Calculations on the gas-phase protolysis Ti(CH3)Cl3 + CH3CH(CH3)OH → Ti(CH3CH(CH3)O)(CH3)Cl2 + HCl with transition-state theory with Eckart tunneling on ωB97M-V//ωB97X-D3(BJ) (remark: this method missed its lab check on rates) yield a log10(k_∞/cm³ molecule⁻¹ s⁻¹) at 100 °C of -17.0, a log10(k_∞/cm³ molecule⁻¹ s⁻¹) at 200 °C of -16.7, a log10(k_∞/cm³ molecule⁻¹ s⁻¹) at 300 °C of -16.5 and a log10(k_∞/cm³ molecule⁻¹ s⁻¹) at 400 °C of -16.3.
Calculations on Eu:ZrO2 in the antipolar Pbca phase, 6.25 cation% Eu, with compensating V_O on 1.56% of O sites (stress-free, Zr30Eu2O63 SQS supercell, one configuration) with r2SCAN (remark: not checked against measurements) yield an E − E_Pca2_1 of -3.6 meV per formula unit.
With r2SCAN, we obtain for an O atom (bonded to 2 Ga and 1 Zn; 2.56 Å from the defect) at interstitial H (charge -1; as H on metal; nearest metals Zn at 1.6 Å, Ga at 2.9 Å, Zn at 3.0 Å, Zn at 3.2 Å and Ga at 3.4 Å) in amorphous ternary oxide containing gallium and zinc in a mole ratio of 1 to 2 (remark: not checked against measurements; a learned potential made the glass; usually not the lowest form at this charge; without the cell's charged background, about 0.2 eV higher per unit of positive charge; with the core hole its sign may differ) an O 1s BE shift (initial state only) vs. mean O BE of the defect-free film of -0.06 eV and a defect-induced initial-state shift in the O 1s binding energy of the same atom of -0.19 eV.
With HISS + transition-state theory with a kT/h prefactor, we obtain for a regular O atom near the interface of amorphous SiO2 on rutile SnO2(101) (0.3 Å into the rutile SnO2 from interface 1, total charge +1, reaction: O-H → H on another O, sought towards the channel's middle) (remark: one path at one site in one model; the reactants have a lower arrangement; not checked against measurements) a log10 of the ZPE-corrected forward rate constant in s⁻¹ at 125 °C of 9.2 and a log10 of the ZPE-corrected forward rate constant in s⁻¹ at 400 °C of 11.0.
Calculations on one impact of a neutral 50 eV Ar atom on reconstructed F-terminated a-Al2O3 surface (incident along the surface normal, aim point 0.1 Å from the topmost Al, trajectory 0.84 Å from F (1.3 Å above the top) and 0.10 Å from a top Al, T = 0 K, depth measured down from the topmost host atom (negative above)) with r2SCAN molecular dynamics (remark: one trajectory, not a mean; a learned potential made the glass) yield a distance from the projectile to the nearest atom at 36.5 fs of 2.04 Å, a distance from the projectile to the nearest atom at 51.8 fs of 2.22 Å, a distance from the projectile to the nearest atom at 70.7 fs of 2.17 Å, a distance from the projectile to the nearest atom at 116 fs of 3.49 Å and a distance from the projectile to the nearest atom at 138 fs of 3.83 Å.
With RPBE, we obtain for a pair made of zirconium-site copper and a vacant zirconium site in rock-salt ZrN (in the lowest-energy configuration along its migration path) (remark: not checked against measurements) a lowest eigenvalue of the elastic dipole tensor (positive for lattice expansion) of -1.7 eV, a P_2, elastic dipole tensor eigenvalue with P_1 ≤ P_2 ≤ P_3 (positive for expansion) of -0.5 eV and an elastic dipole tensor, max. principal value (> 0 for expansion) of -0.3 eV.
With r2SCAN ΔSCF on r2SCAN+rVV10 geometries, we obtain for a Si atom (in F3Si; bonded to 3 F, and to O of the surface) of reacted SiF4 (split into F3Si (on Hf and O) and F (on Hf)) on monoclinic HfO2 with a fluorinated (001) face carrying bridging fluorine at an areal density of 7.6 nm⁻² (adsorbed at an areal density of 0.95/nm²) (remark: not checked against measurements; one of several forms of this termination; the surface is metastable, as it has a lower form; other products may be lower) a Si 2p3/2 core-level shift with respect to Si bound to 4 F atoms in gaseous SiF4 of -1.54 eV, an initial-state part of BE(Si 2p3/2) − BE(2p3/2 of Si bonded to 4 F in SiF4 gas) of 0.20 eV and a screening contribution to the Si 2p3/2 binding energy shift with respect to Si bound to 4 F atoms in gaseous SiF4 of -1.74 eV.
Calculations on an isolated pair of neutral Ta and Pb atoms (lowest electronic state found, relative to the separate atoms) with scalar-relativistic Hartree-Fock (remark: not checked against measurements) yield an interaction potential at an internuclear distance of 0.45 Å of 7887.1 eV, an interaction potential at an internuclear distance of 0.5 Å of 5497.9 eV, an interaction potential at an internuclear distance of 0.6 Å of 2826.4 eV, an interaction potential at an internuclear distance of 0.7 Å of 1572.6 eV, an interaction potential at an internuclear distance of 0.8 Å of 916.5 eV and an interaction potential at an internuclear distance of 0.9 Å of 554.8 eV.
With LAK on r2SCAN geometries, we obtain for α-Ga2O3 (R-3c) with Ge at 3.12% of the Ga positions and a dopant density of 1.3 × 10²¹ /cm³ (periodic dopants in the neutral charge state, lattice vectors of the r2SCAN-relaxed undoped host, spin-orbit effects omitted) (remark: not checked against measurements) a number of free electrons per dopant atom of 1.
With r2SCAN on HSE06 geometries, we obtain for a pair made of hafnium-site silicon and hafnium-site tungsten in ordered Hf0.5Zr0.5O2 (Pc, #7) (polar orthorhombic phase, Hf and Zr in alternate (001) planes, charge 0, spin 1, about C1 symmetry, nucleus: Zr with 7 O at 2.06 to 2.26 Å, 3.35 Å from the atom with the most spin) (remark: hardly checked against measurements for such a metal; the isotropic part lacks core polarization; in a test radical the isotropic part was over 25% off the all-electron value) a ⁹¹Zr dipolar hyperfine term T (A∥ = a_iso + 2T) of 0.35 MHz.
With r2SCAN+rVV10, we obtain for the reaction SiH2Cl2 → SiH2Cl* + Cl* (dissociative adsorption) on Co(0001) clean surface (A = 0.84 nm² per surface cell) (remark: not checked against measurements) a reaction energy ΔE, separated reactants → product of -2.38 eV.
With r2SCAN+rVV10 + harmonic transition-state theory on rescaled rev-vdW-DF2 geometries and vibrations, we obtain for outward diffusion of P at the Si-terminated hexagonal MoSi2(10-11) surface (from the preferred subsurface site in the top 2.15 Å to the preferred adsorption site, at 1.4 P atoms per nm²) (remark: not checked against measurements; a host atom moved far off its site; metastable, as a structure with a displaced host atom lies over 1 eV lower; the saddle leads to a state with a displaced host atom) a log₁₀ k (T = 200 °C, k in s⁻¹) of 4.7, a log₁₀ k (T = 300 °C, k in s⁻¹) of 6.2 and a log₁₀ k (T = 400 °C, k in s⁻¹) of 7.2.
With ωB97X-D3(BJ), we obtain for the product complex of the gas-phase protolysis MoCp2Cl2 + HI → MoCp2ClI + HCl (calculated as a singlet) an entropy relative to the separated reactants at 298 K and 1 bar of -144.9 J/(mol K) and a net charge of the first reactant fragment from Hirshfeld population analysis of 0.13 e.
With HSE06, we obtain for B on N's site next to O on N's site in h-BN (P63/mmc) (at the measured lattice, charge 0, spin 1/2, about C1 symmetry, nucleus: B with 3 B at 1.55 to 1.58 Å, part of the defect and with the most spin) (remark: in a test radical the isotropic part was over 25% off the all-electron value) an a_iso(¹¹B) of 30.7 MHz and a ¹¹B anisotropic hyperfine constant b (A∥ = a + 2b) of 24.3 MHz.
With LDA, we obtain for Mn-doped zinc-blende ZnO (16.7% of cations replaced) (stress-free, Zn40Mn8O48 SQS supercell, one configuration) (remark: not checked against measurements; a structure has almost no gap, so the k-mesh may be too coarse; an electronic state is unsure) an energy above the wurtzite phase of 9.5 meV per formula unit.
With DD-PBE0 on HSE06 geometries, we obtain for Tc on Ga's site in InGaZnO4 (P2/m) (Ga and Zn ordered in rows, charge +1, spin 3/2, about Cs symmetry, nucleus: In with 6 O at 2.13 to 2.23 Å, 3.66 Å from the atom with the most spin, mean of 2 alike) an integrated spin magnetization in the atom's Voronoi volume of 0.004 electrons.
With transition-state theory on r2SCAN+rVV10 with PBEsol's prefactor, we obtain for a Zn monomer at a close-packed step on Rh(100) (remark: this method missed its lab check on barriers; the program warned about an electronic state; the slab's magnetism may be an artefact) a rate constant k(25 °C) per path for hops along the step's lower edge of 9800 s⁻¹, a rate constant k(100 °C) per path for hops along the step's lower edge of 540000 s⁻¹, a rate constant k(250 °C) per path for hops along the step's lower edge of 5.1e+07 s⁻¹ and a rate constant k(400 °C) per path for hops along the step's lower edge of 6.4e+08 s⁻¹.
Calculations on a pair made of strontium-site sodium and titanium-site scandium in tetragonal SrTiO3 (I4/mcm, #140) (charge -1, spin 1/2, about C1 symmetry, nucleus: Ti with 6 O at 1.86 to 2.07 Å, 2.05 Å from the atom with the most spin) with HSE06 (remark: this charge is never the stable one; some of the distortion may be the host's own) yield a p-orbital spin population in the atom's PAW sphere of -0.003 electrons and a d-orbital spin population in the atom's PAW sphere of -0.028 electrons.
With r2SCAN, we obtain for O interstitial near the interface of SiO2 on Si(001) at +1.5% biaxial strain (0.5 Å into the Si from interface 1, bonded to 2 Si at charge 0, Fermi level at the VBM of Si, against O2 molecules) (remark: one site in one model; includes a wider rearrangement of the stack; the defect moves or rebonds away from this site; not checked against measurements) a formation energy, charge state 0 of -4.58 eV.
With ωB97X-D3(BJ), we obtain for the reaction of TaF3I2 with HI to form TaF2I3 and HF in the gas phase an entropy of reaction at 298 K and 1 bar of -16.7 J/(mol K) and a reaction zero-point energy change ΔE_ZPE of 6.0 kJ mol⁻¹.
Calculations on a P atom (bonded to 3 O and C) of intact adsorbed BuPO3H2 on F/a-SiO2 at 4.1 F atoms nm⁻² (adsorbed at an areal density of 0.69/nm²) with r2SCAN ΔSCF on r2SCAN+rVV10 geometries (remark: its lab check passed, but had no case like this; one small patch, and a learned potential made the glass; the surface is metastable, as it has a lower form) yield a P 2p3/2 core-level binding energy (CLBE, from the surface's pre-adsorption vacuum level, aligned to one measured peak) of 140.92 eV.
Calculations on a slab model of the monoclinic ZrO2 (001) surface (P21/c, free-standing, 6 cation layers) (2×1 lateral cell (54 Å²), no adsorbates, 1 substitutional Y at Zr sites and 1 H_i, dopants in cation layer 1 from the surface) with r2SCAN+rVV10 (remark: not checked against measurements) yield an average bond-vector distortion on doping, cation layer 1 counted from the dopant side of 0.17 Å, an average bond-vector distortion on doping, cation layer 2 counted from the dopant side of 0.09 Å, an average bond-vector distortion on doping, cation layer 3 counted from the dopant side of 0.03 Å, an average bond-vector distortion on doping, cation layer 4 counted from the dopant side of 0.01 Å, an average bond-vector distortion on doping, cation layer 5 counted from the dopant side of 0.01 Å and an average bond-vector distortion on doping, cation layer 6 counted from the dopant side of 0.01 Å.
With PBEsol on r2SCAN+rVV10 geometries, we obtain for the short-circuited CoSi2/o-Hf0.5Zr0.5O2/CoSi2 heterostructure (polar Pca2_1 phase, Si-terminated electrodes, all layers (001)-oriented) (8 cation planes thick, ordered alloy, fluorite-type CoSi2 strained to fit the film, abrupt single-domain model, polarization counted from cubic fluorite, with 1/2 O removed for each outermost cation at its top interface, polarized toward the top interface) (remark: not checked against measurements; the electrode is strained by up to 5.1%) a change in electron barrier height at the top interface relative to the stoichiometric interface of -0.17 eV.
With r2SCAN, we obtain for layered hexagonal (held flat) Al0.75Sc0.25N with Ca on 2.08% of the cation sites and O on 2.08% of the anion sites (stress-free, one quasi-random Al35Sc12CaN47O cell) (remark: the same calculation in HSE06 missed its lab check) a theoretical band gap (counting any defect levels) of 2.19 eV.
With dielectric-dependent r2SCAN hybrid on r2SCAN geometries, we obtain for the N vacancy at the threading edge (a-type) dislocation in GaN (P63mc) (Burgers vector 1/3⟨11-20⟩, line along [0001], glide plane (1-100), core structure: 8 ring, one defect per 10.4 Å of line) (remark: the same calculation in r2SCAN missed its lab check in Si; the core shifts or is rebuilt, so it depends on the defects' spacing; may include the metastable core's own relaxation) a dislocation binding energy of the defect with charge +1, positive if attractive of 3.51 eV.
Calculations on a C atom (bonded to H and 2 C, and to La of the surface) of intact adsorbed acetylacetone (enol) on pristine hexagonal La2O3(0001) (adsorbed at an areal density of 0.83/nm²) with r2SCAN on r2SCAN+rVV10 geometries (remark: at best metastable, as a reacted form is lower; a little less sure, as it converged slowly) yield a net Bader charge of the core-ionized carbon atom, core-hole charge included of -1.25 e and a gain in QTAIM electron population of the adsorbate due to the core hole (exaggerates the charge transfer) of 0.22.
With PBE0-D3(BJ)/SMD//B3LYP-D4, we obtain for the aqueous cleavage of the Si-O bond of Si(OH)F2-OSiH3 (a cluster model of SiO2) by acid hydrolysis with H3O⁺ (no further explicit waters, etchant at 1 mol/L, associative path) (remark: this method missed its lab check; with so few waters the separated reactants lie too high, so the etchant seems too reactive) a ΔG of the reactant complex vs. separated reactants (25 °C) of 5.1 kJ mol⁻¹, a G_rel of the Si–O bond-forming, H-transfer transition state TS1 (25 °C, zero at separated reactants) of 96.4 kJ mol⁻¹, a free energy of the adduct intermediate relative to the isolated reactants at 25 °C of 60.8 kJ mol⁻¹, a ΔG‡ of the second TS (Si–O scission with H transfer, 25 °C) measured from the separated reactants of 92.2 kJ mol⁻¹ and a Gibbs free energy change from the separated reactants to the product complex at 25 °C of 42.4 kJ mol⁻¹.
Calculations on substitutional platinum on an titanium site in a-TiB2 (average over sites) with RPBE on r2SCAN geometries (remark: not checked against measurements; a learned potential made the glass; sites were chosen for an easy hop of the host's atom) yield a migration energy for exchange with a neighbouring Ti vacancy of 0.94 eV.
Calculations on Ca-Hf co-doped wurtzite AlN with 8.33% Ca and 8.33% Hf on the cation sites (ε = -3% (biaxial), (0001) film, Al40Ca4Hf4N48 SQS supercell, collective wurtzite-to-wurtzite inversion via the layered-hexagonal geometry) with LDA (remark: the same calculation in r2SCAN+rVV10 missed its lab check; real films switch at far lower fields) yield a forward intrinsic coercive field (maximum-slope estimate from the switching path) of 44.6 MV/cm and an intrinsic coercive field from the maximum slope of the switching path, backward of 41.8 MV/cm.
Calculations on a bilayer of WSSe (Se-W-S from the bottom) on WSSe (S-W-Se from the bottom) sliding from AbA BcB to AbA CaC stacking (at -4% biaxial strain, sites lettered from the bottom, anions in capitals) with LDA (remark: not checked against measurements) yield a single-layer 2D elastic constant C11 of 199.5 N/m and a single-layer 2D elastic constant C12 of 35.3 N/m.
With r2SCAN+rVV10, we obtain for the band of the bend of GeH bonded to three Si (2 modes per cell) at the reacting site before the step O-H* + MoO2Cl2 → O-MoO2Cl* + HCl on Si0.5Ge0.5(100), with OH on each dimer's Si and H on its Ge, on alternate sides of the row (in-plane cell area of 1.2 nm²) (remark: not checked against measurements; one random arrangement of the alloy) an IR intensity per cell from the dynamic dipole normal to the surface of 0.9 km/mol.
Calculations on a Zn atom (bonded to 4 O; 3.91 Å from the defect) at interstitial H (charge -1; as a hydroxyl; nearest metals Ga at 2.4 Å, Ga at 2.5 Å, Ga at 2.6 Å, Ga at 2.6 Å and Ga at 2.9 Å) in amorphous ternary oxide containing gallium and zinc in a mole ratio of 5 to 1 with LAK on r2SCAN geometries (remark: such values missed their lab check; a learned potential made the glass; metals trap two of the electrons; includes a lasting rearrangement of the glass) yield an electric quadrupole interaction constant C_Q(⁶⁷Zn) of 21.4 MHz.